{"formula": "atomic B on the Si-terminated C49-TiSi2(021) surface", "case": "axes a < c < b, 1.2 B atoms/nm², most stable site", "xc": "rev-vdW-DF2", "remark": "the real surface would probably be partly covered by its own adatoms", "lowest of the three vibrational frequencies of B (host atoms fixed) [cm⁻¹]": 320, "vibrational wavenumber of B in the frozen host (intermediate mode of three) [cm⁻¹]": 353, "B vib. freq. (fixed host, max. of 3 modes) [cm⁻¹]": 880}